DFT results

The (201) surface of Pd8Zn2P (space group C2/m) was studied in r2SCAN, where its adsorption energy of whole H2O in r2SCAN equals -0.50 eV.

Within r2SCAN, the (112) face of TiNi₂B₄ (space group Immm) is found to have an adsorption energy of whole H2O in r2SCAN of -0.86 eV.

Within r2SCAN, the (001) face of GdRuIn₅ (space group P4/mmm) is found to have an adsorption energy of whole H2O in r2SCAN of -0.88 eV.

Within r2SCAN, the (001) face of Hf₂Ni₂Pd (space group P4/mbm) is found to have an adsorption energy of whole H2O in r2SCAN of -0.97 eV.

Within r2SCAN, the (120) face of NpRuGa₂ (space group P2₁/m) is found to have an adsorption energy of whole H2O in r2SCAN of -0.85 eV.

Within r2SCAN, the (113) face of Ni₅GeSi (space group P4/mmm) is found to have an adsorption energy of whole H2O in r2SCAN of -0.74 eV.

Within r2SCAN, the (010) face of DyFe₆Ge₆ (space group Cmcm) is found to have an adsorption energy of whole H2O in r2SCAN of -0.94 eV.

The (100) face of Ti₃Ta₂MoB₄ (space group Amm2) was studied in r2SCAN, where its adsorption energy of whole H2O in r2SCAN equals -1.04 eV.

Within r2SCAN, the (001) face of MnGa₂ (space group P4/mmm) is found to have an adsorption energy of whole H2O in r2SCAN of -0.36 eV.

Within r2SCAN, the (130) face of Ti₃GaN (space group Cmcm) is found to have an adsorption energy of whole H2O in r2SCAN of -0.94 eV.

Within r2SCAN, the (010) face of AgSn₂Sb₃ (space group Cc) is found to have an adsorption energy of whole H2O in r2SCAN of -0.56 eV.

Within r2SCAN, the (0001) face of Hf₃Co₈Ga (space group R3m) is found to have an adsorption energy of whole H2O in r2SCAN of -0.77 eV.